Simulation summary

gaseous InMe2(NH3), name: amminedimethylindium
functional: ωB97M-V//ωB97X-D3(BJ)
r_rms of the excess-electron orbital (fragmented anion): 2.3 Å